First-principles data

outward transport of nitrogen atoms at the RuAl (100) facet terminated by aluminum, the most weakly bound atom of an adsorbed layer of 9.8 N atoms/nm² (7 per cell), with the others left on the surface, from its most stable site 2.15 to 4.3 Å deep to that up to 2.15 Å deep by BEEF-vdW on rescaled rev-vdW-DF2 geometries (remark: not checked against measurements; the saddle leads to a state with another adatom moved; not the effective barrier, as the route passes a lower minimum that would trap the atom) → energy of the saddle point relative to the starting site, without zero-point energy 1.65 eV
interstitial C atom close to the interface between Al$_{2}$O$_{3}$ and 4H-SiC(0001), 4.0 Å into the amorphous Al2O3 from interface 2, the C face, (000-1), of 4H-SiC against Al2O3, bonded to 1 Al + 2 O at charge +2, bonded to 5 Al at charge -4 by HSE06 (remark: one site in one model) → net spin magnetic moment in charge state +1 1 Bohr magnetons, shortest bond length of the C atom, to O, charge state +1 1.349 Å, IAO atomic charge of C for the defect in charge state +1 -0.03 e, largest atomic Hirshfeld spin population, on C, charge state +1 0.43 Bohr magnetons
Ga$_{2}$O$_{3}$ (amorphous), Ga atom (bonded to 4 O; 2.03 Å from the defect) at an O vacancy (charge +2; the missing O was bonded to 3 Ga; nearest metals Ga at 1.6 Å, Ga at 2.0 Å, Ga at 2.1 Å, Ga at 3.6 Å and Ga at 3.6 Å) by r²SCAN (remark: such values missed their lab check; a learned potential made the glass; includes a lasting rearrangement of the glass) → ⁷¹Ga QCC (C_Q) -17.1 MHz, EFG asymmetry parameter η 0.75
antimonselite (diantimony triselenide), Bi$_{Se}$, on the 4c site with 3 Sb neighbours at a mean 2.87 Å by r²SCAN+rVV10 → Bader charge of the Bi atom in charge state +1 0.40 e, Bader charge of the Bi atom in charge state -1 -0.04 e
hydroxyl-covered wurtzite ZnO(0001) bearing 5.6 μ-OH per nm², etch step *Zn + *OH + HF(g) + NH3(g) → *Zn-F + H2O(g) + NH3(g) (HF turning OH into H2O, with NH3 as the proton's relay), 1.08 nm² cell by rev-vdW-DF2//r²SCAN+rVV10 (remark: not checked against measurements; a higher saddle may lie on the way; a lower path may exist; the polar slab has an unscreened field; the saddle covers only a later part of the step; the saddle covers only part of the step) → transition-state energy relative to the adsorbed products 0.25 eV
interstitial O near the interface of monoclinic HfO2(001) on amorphous SiO2, 6.3 Å into the monoclinic HfO2 from interface 1, bonded to 3 Hf + 1 O at charge +2, bonded to 3 Hf at charge -2 by HISS (remark: one site in one model; the defect moves or rebonds away from this site; its depth differs with its charge; the same calculation in HSE06 missed its lab check) → U_eff (q = -1) -0.75 eV
Co(EtCp)2 adsorbed on Co/Si-terminated CoSi2(110) by optB88-vdW//rev-vdW-DF2 (remark: the same calculation in rev-vdW-DF2 missed its lab check) → E$_{ad}$ (negative = bound) -1.89 eV, E$_{f}$ [reference phases: Co(s), CH$_{4}$(g), H$_{2}$(g)] 12.60 eV
a-SiOₓ (x = 1.75, Si$_{40}$O$_{70}$ model), reaction Si-O + HBr → Si-Br + H-O of one molecule with one Si-O bond, at one 1.62 Å bond picked as typical, with the attacked Si bonded to 4 O, and the leaving O to 2 Si at an angle of 127° to the bond by r²SCAN+rVV10 (remark: the glass is a bond-switching model; the attacked bond doesn't fully break) → change in zero-point energy on reaction (from the free molecule and the empty glass) 0.13 eV